Simulation summary

Q: What does r2SCAN meta-GGA give for FeIr in I41/amd?
A: The stabilisation energy of spiral magnetic order with respect to the lowest-energy collinear order is 0.0 meV per magnetic atom, the spin-spiral rotation angle per unit length is 0 ° per nm, the angle away from parallel or antiparallel alignment for the spiral's nearest rotating spins is 0.00 deg and the fractional lowering of the spin-twist energy by competing exchange is 5 %.

Task: estimate the r2SCAN meta-GGA result for Fe3Au in Pm-3n, cubic.
Answer: crystallographic density Dx 11.05 g/cm³, energy above the lowest-energy combination of other phases 91 meV/atom, atomization energy per atom 4.26 eV atom⁻¹ and electronic DOS g(EF) 0.43 per eV per atom

Q: What does r2SCAN meta-GGA give for TaFe2Rh in F-43m, cubic?
A: The net magnetic moment μ is 1.4 μ_B/atom.

Q: What does r2SCAN meta-GGA give for TiMn2 in I4/mmm, tetragonal?
A: The net magnetic moment μ is 0.0 μ_B/atom.